At the r2SCAN-L level, SnGe4S2Te3 [Cm] (remark: doubtful: it relaxed to a cell whose proportions differ from the given one's by over 8%) shows an energy of formation of -0.15 eV per atom. According to PBEsol on HSE06 bands + spin-orbit coupling, NaZn₂AlO₄ [I4̄2m, no. 121] has an electron mobility at 300 K (mean over directions) of 124.0 cm²/(V s), an electron mobility at 300 K (in the basal plane) of 129.5 cm²/(V s) and an electron mobility at 300 K (along c) of 113.0 cm²/(V s).